Calculated properties

Ho2Mg in I4/mmm; r²SCAN+rVV10; ratio of the second-greatest to the greatest of the three principal plasma energies: 1; share of sunlight that a flat surface absorbs: 42 %; transmittance of daylight through a film 10 nm thick: 24 %; plasmonic quality −ε1/ε2 at 633 nm: 0.00; reflectance at 633 nm: 51 %; contrast of the reflectance between polarisations at 633 nm: 4 points
SrCa3O4 in C2/m; Boltzmann equation in r²SCAN+U; share of the lattice thermal conductivity that is tunnelling between modes at 300 K by the Boltzmann equation in r2SCAN+U: 4.25 %; ratio of the best direction's lattice thermal conductivity to the worst's at 300 K by the Boltzmann equation in r2SCAN+U: 1.55; lattice thermal conductivity in its worst direction at 300 K by the Boltzmann equation in r2SCAN+U: 6.28 W/(m K); mean width of the phonons, as a share of their frequency, at 300 K by the Boltzmann equation in r2SCAN+U: 2.05 %; mean lattice thermal conductivity at 300 K by the Boltzmann equation in r2SCAN+U: 7.73 W/(m K); mean lattice thermal conductivity in r2SCAN+U at 300 K in grains of 20 nm: 3.53 W/(m K)
YAu3 in Pmmn; r²SCAN, from the Fermi surface; mean plasma frequency: 4.71 eV
Ca4Cu3Mn2O4S4(001) surface in Ibam; r2SCAN meta-GGA; work function: 4.42 eV
HoRh3Ge7 in R-3c; r²SCAN, from the optical spectrum; plasma energy of the free electrons: 2.28 eV
Zn3MnFe8O16 in R3m; r²SCAN+U; formation energy: -1.74 eV per atom
Pr3Nd2N4 in P-3m1; rev-vdW-DF2; volume: 19.6 Å³ per atom
ScRh6Ge4 in P-6m2; r2SCAN meta-GGA; bulk modulus: 201 GPa
β-vanadium pentoxide; Boltzmann equation in r²SCAN+D4; share of the lattice thermal conductivity that is tunnelling between modes at 300 K by the Boltzmann equation in r2SCAN: 8.00 %; mean lattice thermal conductivity at 300 K by the Boltzmann equation in r2SCAN: 6.44 W/(m K); mean width of the phonons, as a share of their frequency, in r2SCAN with dispersion forces at 300 K: 2.5 %; lattice thermal conductivity in its worst direction at 300 K by the Boltzmann equation in r2SCAN: 1.86 W/(m K); ratio of the lattice thermal conductivity in r2SCAN with dispersion forces at 300 K in the best direction to that in the worst: 5.95; vs measured: V2O5 (Pmmn): thermal conductivity 4.4 W/(m K) (298 K)
La2SnSe in R-3m; HSE06 hybrid DFT; calculated band gap: 0.00 eV
Ca3CoN3 in P63/m; r2SCAN meta-GGA; density: 3.33 g/cm³; energy above competing phases: -15 meV/atom; cohesive energy: 4.47 eV/atom
GaGeSe in R-3m; DD-RSH-CAM with spin-orbit coupling; calculated excess of the least direct gap over the band gap by DD-RSH-CAM: 0.00 eV
chalcopyrite MgSiAs2 in I-42d; strained cells' levels (r²SCAN, without spin-orbit coupling); electrons' deformation potential: 2.7 eV
AlTaO4 in C2/m; a fit to the RPA's screening (on r²SCAN's bands); inverse range of the screening: 1.40 Å⁻¹
K2Cu3Ge5O14 in P-1, temperature: 300; Boltzmann equation in PET-OMat, on a structure that the potential relaxed and DFT didn't; mean width of the phonons, as a share of their frequency, at 300 K by the Boltzmann equation in a learned potential: 3.96 %; share of the lattice thermal conductivity that is tunnelling between modes at 300 K by the Boltzmann equation in a learned potential: 30.04 %; share of the heat-carrying phonons' scattering that is by four-phonon collisions at 300 K by the Boltzmann equation in a learned potential: 15.5 %; free path beyond which half of the heat is carried at 300 K by the Boltzmann equation in a learned potential: 5.0 nm
Mg4MnS5 in I-4; r²SCAN+rVV10; magnetic moment: 0.00 μB per atom
InSb3Se6 in R3m; HSE06 hybrid DFT; calculated least direct gap: 0.54 eV
MnNi3Ga in I4/m; r2SCAN meta-GGA; volume: 11.6 Å³ per atom
Ca2PF in I41/amd; r2SCAN meta-GGA; volume: 21.1 Å³ per atom
gamma-Ca2SiO4 in Pnma, temperature: 300; HSE06 hybrid DFT; lattice thermal conductivity in its best direction at 300 K by the Boltzmann equation in HSE06: 8.30 W/(m K); mean lattice thermal conductivity with one isotope of each element at 300 K by the Boltzmann equation in HSE06: 7.02 W/(m K); share of the heat-carrying phonons' scattering that is by four-phonon collisions at 300 K by the Boltzmann equation in HSE06: 4.5 %; free path beyond which half of the heat is carried at 300 K by the Boltzmann equation in HSE06: 27.5 nm; lattice thermal conductivity along a at 300 K by the Boltzmann equation in HSE06: 4.99 W/(m K); lattice thermal conductivity along b at 300 K by the Boltzmann equation in HSE06: 7.40 W/(m K)
Pb2SeS in R-3m; r²SCAN+rVV10; shear modulus: 32 GPa; Young's modulus: 80 GPa
Mg3Pd4Bi in R-3m; r2SCAN meta-GGA; calculated band gap: 0.00 eV
NiMnSc2O6 in P21/c, gap: G0W0, wavelength: 413, thickness: 200; an independent-particle absorption spectrum (r²SCAN+U, shifted to G0W0's gap); calculated height of the onset of absorption above the band gap: 0.16 eV; refractive index at 413 nm: 3.26; birefringence at 413 nm: 0.633
Zn2TeO5 in C2/c; r2SCAN meta-GGA; lattice thermal conductivity along a at 300 K by the Boltzmann equation in r2SCAN: 3.28 W/(m K); lattice thermal conductivity along b at 300 K by the Boltzmann equation in r2SCAN: 2.55 W/(m K); lattice thermal conductivity along c at 300 K by the Boltzmann equation in r2SCAN: 4.01 W/(m K); free path beyond which half of the heat is carried at 300 K by the Boltzmann equation in r2SCAN: 12.2 nm; mean lattice thermal conductivity with one isotope of each element at 300 K by the Boltzmann equation in r2SCAN: 3.34 W/(m K); share of the heat-carrying phonons' scattering that is by four-phonon collisions at 300 K by the Boltzmann equation in r2SCAN: 16.8 %